First-principles data

1. BaSeP₂O₈ (#12), (001) biaxial strain, ε = -4.5%: hybrid DFT (HSE06) longest distance from P to its first shell of neighbours 1.540 Å, strain normal to the (001) plane 3.070 %